At the r2SCAN level, orthorhombic TiPtCu2 [Pmn21, No. 31] shows a V/N of 13.5 Å3/atom.
According to r2SCAN, orthorhombic Ti2TaMn3Ge3 [Amm2, No. 38] has a V/N of 15.2 Å3/atom.
According to r2SCAN+U, CdMn2UO6 [R3] has a V/N of 13.0 Å3/atom.
According to r2SCAN, monoclinic U3N5 [P21/c, No. 14] has a V/N of 14.2 Å3/atom.
At the r2SCAN+rVV10 level, Ge5Te3 [P21/m] shows a V/N of 28.9 Å3/atom.
According to r2SCAN+U+rVV10, monoclinic Bi3Fe2SbO10 [P21, No. 4] has a V/N of 12.7 Å3/atom.
According to r2SCAN+rVV10, monoclinic Mn2InCrS6 [C2/c, No. 15] has a V/N of 19.9 Å3/atom.
At the r2SCAN level, trigonal MgB4ON4 [P3m1, No. 156] shows a V/N of 6.5 Å3/atom.
According to r2SCAN, monoclinic LaScSiO5 [C2/c, No. 15] has a V/N of 13.4 Å3/atom.
According to r2SCAN+rVV10, vacancy-ordered double perovskite cesium tin(IV) bromide has a V/N of 34.8 Å3/atom.
According to r2SCAN+U, tetragonal Zn4Fe11O20 [I41/a, No. 88] has a V/N of 10.8 Å3/atom.
At the r2SCAN level, tetragonal Ba2WS5 [I4/mcm, No. 140] shows a V/N of 24.6 Å3/atom.
At the r2SCAN level, Ta4V12Cr3MnB16 [I4/m] shows a V/N of 10.0 Å3/atom.
According to r2SCAN, monoclinic V5CrGa3N3 [C2/m, No. 12] has a V/N of 11.7 Å3/atom.
At the r2SCAN level, Ba2Ru2O7 [Fd-3m] shows a V/N of 14.0 Å3/atom.
According to r2SCAN, orthorhombic LaRhB [Pnma, No. 62] has a V/N of 18.7 Å3/atom.